First-principles data

With r2SCAN with HSE06 band edges, we obtain for niobium diboride/cadmium sulfide (0001) (remark: this method failed a lab check: a barrier's change between two contacts on one III–V crystal; this method failed a lab check: a barrier's change between two nitrides or other such compounds on Si or Ge) an n-type SBH of -0.09 eV and a p-type SBH of 2.26 eV.